DFT results

We ran SevenNet-l3i5 (machine-learned potential) on Hf₂ZrCN₂ [P3m1, no. 156] and found that its cell volume per atom is 12.2 A^3/atom.